Computed values

Compound & Symmetry & Case & Theory & Remark & Zr-91 spin-dipolar hyperfine constant A$_{dip}$ (A∥ = A$_{iso}$ + 2A_dip) [MHz] \\
\hline
monoclinic ZrO$_{2}$ & - & strontium-carbon pair (Sr$_{Zr}$–C$_{O}$), charge -1, spin 1/2, on the O site with 3 Zr at a mean 2.09 Å, about C1 symmetry, nucleus: Zr with 6 O at 2.04 to 2.32 Å and 1 C at 2.27 Å, 2.27 Å from the atom with the most spin & PBEsol on HSE06 geometries & the isotropic part lacks core polarization & -1.39 \\
HfZrO4 & Pc & Ga on Hf's site next to Ta on Hf's site, polar orthorhombic phase, Hf and Zr in alternate (001) planes, charge +1, spin 1/2, about C1 symmetry, nucleus: Zr with 7 O at 2.01 to 2.35 Å, 2.35 Å from the atom with the most spin & HSE06 & a lower, rearranged state exists; the isotropic part lacks core polarization & -0.39 \\